YPt₂Si₂ (P4/nmm) was studied in PBEsol (remark: doubtful: it includes the strain energy of another functional's geometry), where its enthalpy of formation equals -1.13 eV per atom. Ge₂N₂O (Cmc2₁) was studied in PBE (remark: doubtful: it includes the strain energy of another functional's geometry), where its enthalpy of formation equals -0.47 eV per atom. Within SevenNet-l3i5 (machine-learned potential), Sn₂MgO₃ (P4/nmm) (remark: doubtful: it includes the strain energy of another functional's geometry) is found to have an enthalpy of formation of -1.60 eV per atom. Within PBE+SOC, Ca₂Pb₃Sn₃ (P-4m2) (remark: doubtful: it includes the strain energy of another functional's geometry) is found to have an enthalpy of formation of -0.33 eV per atom. Within SevenNet-l3i5 (machine-learned potential), MnCoPd₃Ni₃ (P-4m2) is found to have an enthalpy of formation of -0.07 eV per atom. Within r2SCAN, ordered Hf₂ZrSi₀.₅Ge₀.₅O₈ (P-4m2) is found to have an enthalpy of formation of -3.33 eV per atom. Within PET-OMat-S (machine-learned potential), CsInCl3 (P63/mmc) is found to have an enthalpy of formation of -1.49 eV per atom. Within PBE, KNi₃Sn₃ (Pmmn) is found to have an enthalpy of formation of -0.08 eV per atom. RuPt2Ni3Si6 (P4mm) was studied in optB88-vdW, where its enthalpy of formation equals -0.39 eV per atom. GeSc2SeTe3 (Imm2) was studied in PBEsol, where its enthalpy of formation equals -0.89 eV per atom. Within r2SCAN, HfSiGe₂ (P-4m2) is found to have an enthalpy of formation of 0.35 eV per atom. ordered Mg₀.₂₅Cd₀.₇₅S₀.₃₇₅Se₀.₆₂₅ (Cm) was studied in PBE, where its enthalpy of formation equals -0.79 eV per atom. Within PBE, VPt₃Te₈ (P2/m) (remark: doubtful: it includes the strain energy of another functional's geometry) is found to have an enthalpy of formation of -0.33 eV per atom. Within PBE, KAgGeF6 (F-43m) is found to have an enthalpy of formation of -2.27 eV per atom. LuMg3 (Pm-3m) was studied in revPBE, where its enthalpy of formation equals -0.02 eV per atom. FeNiGeO4 (Pnma) was studied in PBE+U, where its enthalpy of formation equals -1.74 eV per atom. Cd₃SSe₂ (P3m1) was studied in r2SCAN (remark: doubtful: it includes the strain energy of another functional's geometry), where its enthalpy of formation equals -0.76 eV per atom. Zn₂AsBr (P3m1) was studied in PET-MAD-S 1.6 (machine-learned potential), where its enthalpy of formation equals -0.52 eV per atom. Within WC, LaCeH6 (R-3m) (remark: doubtful: it includes the strain energy of another functional's geometry) is found to have an enthalpy of formation of -0.56 eV per atom. Within PBE+D3(BJ)+SOC, CsNaSe (F-43m) is found to have an enthalpy of formation of -1.04 eV per atom. LuGaO3 (C2/m) was studied in MACE-MPA-0 (machine-learned potential), where its enthalpy of formation equals -2.95 eV per atom. MoReS₂Se₂ (Cm) was studied in optB88-vdW (remark: doubtful: it includes the strain energy of another functional's geometry), where its enthalpy of formation equals -0.59 eV per atom. In the lab, BaMg2 (P63/mmc) shows a formation enthalpy of -6.4 kJ/mol (MgZn2 type (C14), 298 K). C14 Laves phase BaMg₂ was studied in MACE-MPA-0 (machine-learned potential), where its enthalpy of formation equals -0.08 eV per atom. Experimentally, HfSiO4 (hafnon (zircon structure), I41/amd) has a formation enthalpy of -2050.6 kJ/mol (298 K, drop solution calorimetry). Within r2SCAN, HfSiO₄ (Cmmm) is found to have an enthalpy of formation of -3.13 eV per atom.